HSE06 run on LiCuIn2Se4 in I-42m, #121 finished: formation energy = -0.80 eV per atom
SG4 run on Sc2TiN in Immm, #71 finished: formation energy = -0.98 eV per atom
PET-OMAD-S (machine-learned potential) run on Ta2NbV3 in R-3m, #166 finished: formation energy = 0.00 eV per atom
PET-OMAD-S (machine-learned potential) run on NbTi2Mo5 in I4/mmm, #139 finished: formation energy = -0.10 eV per atom
r2SCAN+SOC run on HfZr2MoN4 in P3m1, #156 finished: formation energy = -1.40 eV per atom
HSE06 run on MgCd3SeTe3 in R3m, #160 finished: formation energy = -0.77 eV per atom
r2SCAN+D3(BJ)-ATM run on Fr2CuAgTiTe4 in C222 finished: formation energy = -0.84 eV per atom
r2SCAN run on Sc2O2S in P-3m1, #164 finished: formation energy = -3.36 eV per atom; vs experimental value: Sc2O2S (hexagonal, P63/mmc): formation enthalpy -1828 kJ/mol (298 K)
SCAN run on Ag2ThBr6 in P-31m, #162 (remark: doubtful: it includes the strain energy of another functional's geometry) finished: formation energy = -1.38 eV per atom
rev-vdW-DF2 run on BaSrSn2N4 in I-4, #82 finished: formation energy = -0.38 eV per atom
r2SCAN run on BaPtZn2Si in I4mm, #107 finished: formation energy = -0.55 eV per atom
optB88-vdW run on MgGe3O4 in I4mm, #107 finished: formation energy = -1.54 eV per atom
LDA run on Ba2CdWO6 in I4/m, #87 finished: formation energy = -2.77 eV per atom
HSE06 run on AuBeAs in P6_3mc, #186 (remark: doubtful: it includes the strain energy of another functional's geometry) finished: formation energy = -0.06 eV per atom
r2SCAN+rVV10 run on LaAgIn3 in I4mm, #107 finished: formation energy = -0.48 eV per atom
HSE06 run on Na2MnSnI6 in R3 finished: formation energy = -1.04 eV per atom